interstitial H near the interface of Al2O3 on Al0.25Ga0.75N(0001), 5.0 Å into the Al0.25Ga0.75N from interface 2, the N face, (000-1), of Al0.25Ga0.75N against Al2O3, bonded to 1 Ga + 1 N at charge +1, bonded to 1 Al + 2 Ga at charge -1 | HSE06 hybrid DFT (remark: one site in one model; this method missed its lab check) | Fermi-contact term A_iso for H-1, atom of highest spin density, q = 0: 1186.1 MHz
isolated Ga⁰–Hg⁰ atom pair, pair energy minus the sum of the isolated-atom energies, lowest state found | scalar-relativistic LDA (remark: not checked against measurements) | potential energy of interaction with the atoms 2.4 Å apart: -0.552 eV | potential energy of interaction with the atoms 2.6 Å apart: -0.664 eV
unsupported 6-cation-layer (001) slab cleaved from ferroelectric o-ZrO2 (Pca21), polar axis: c, cell area: 27 Å², HCl uptake: 2 per face per cell, face labels: as-cut polarization | PBEsol on r2SCAN+rVV10 geometries (remark: not checked against measurements; the film left that phase as it relaxed, and what it became depends on the search; rough, as the bare film leaves this phase) | [E(slab + n HCl) − E(bare slab) − n E(HCl)]/n: -1.491 eV
ruthenium aluminide in No. 221, step running parallel to [010] on Al-terminated (100) terraces, unreconstructed, one layer high, from the vicinal (501) surface with terraces 14.9 Å wide, second lowest-energy edge termination in PBEsol at midway chemical potentials, whose least coordinated atom is Al with 8 neighbours, with 0.5 fewer Al atoms per period than the crystal and its terraces would have | DFT (PBEsol) (remark: such dipoles came out smaller than the few measured ones) | step-induced dipole moment μ per edge repeat (μ > 0 lowers the work function): -0.627 D
otherwise clean Ge(001)-2×1, strained by +1.5% in its plane, reaction Cl* + H* → HCl(g) (recombinative desorption) at neighbouring atoms of two dimers in one row (Ge-Cl and Ge-H), 2.64 nm² cell | transition-state theory on r2SCAN+rVV10 (remark: this method missed its lab check on barriers; the products lie above the transition state) | lg(k/s⁻¹) at 300 °C: 0.7 | lg(k/s⁻¹) at 400 °C: 2.5 | lg(k/s⁻¹) at 500 °C: 3.9
oxidation of the Si–H bond in the SiGe cluster model Si(GeH3)(OH)2–H by HO2⁻ in water, reactants plus 3 explicit H2O, etchant conc. 1 M, multistep oxidative route | LC-ωPBE-D3(BJ)/SMD//B3LYP-D4 (remark: this method missed its lab check) | ΔG‡(25 °C, largest rise from reactants or any earlier minimum): 85.0 kJ mol⁻¹ | decadic logarithm of the Eyring–Polanyi rate per bond in s⁻¹ at 25 °C with etchant at 1 mol dm⁻³: -2.1
RhCl(CO)* dissociation into RhCl* and CO* on Cl-precovered Rh(111) (3.0 Cl/nm²), slab cell with a surface area of 1.01 nm² | harmonic transition-state theory on optB88-vdW//rev-vdW-DF2 (remark: the same calculation in rev-vdW-DF2 missed its lab check on clean surfaces' barriers; the saddle has no imaginary mode on a rigid slab) | log10(k_1/s⁻¹), forward step, T = 200 °C: 4.5 | log10(k_1/s⁻¹), forward step, T = 300 °C: 5.9 | log10(k_1/s⁻¹), forward step, T = 400 °C: 6.8 | log10(k_rev/s⁻¹) at 300 °C, per site at unit coverages: 10.3
tetragonal (P42/nmc) HfO2:La,F with La at a cation-site fraction of 12.5% and F at an anion-site fraction of 6.25%, cell and ions relaxed to zero stress, single Hf28La4O60F4 SQS cell | DFT-LDA (remark: the same calculation in r2SCAN+rVV10 missed its lab check; the tetragonal cell is distorted, and is tetragonal only on average) | ΔE vs. Pca2_1: 6.1 meV per formula unit